crystal; space group; case; functional; mean lateral strain ε_lat [%]
rhombohedral HfTiSnS6; R-3; uniaxial [11-20] strain of +1.5%; HSE06+D3; -0.331